Simulation summary

Q: What does transition-state theory on r2SCAN+rVV10 (no better than guessing on published processes) give for the initial uptake of bis(ethylcyclopentadienyl)ruthenium after the inhibitor 1-hexyne (100 Pa; a full layer wherever it stays) on bare Ru(0001) versus methylated amorphous SiO2 (a model of SiOCH), with 2.8 Si-CH3 and 1.4 OH per nm² (precursor at 10 Pa) (remark: this method missed its lab check on sticking probabilities; first steps on ideal surfaces, not a film's selectivity; one patch of a glass that a learned potential made; the slab may have a lower form; this approach missed its lab check on selectivity; uptake on Ru(0001) is rough; uptake on SiOCH may be too high)?
A: The log10 of the uptake rate on Ru(0001) over that on SiOCH (250 °C) is -33.0 and the log10 of the uptake rate on Ru(0001) over that on SiOCH (350 °C) is -28.6.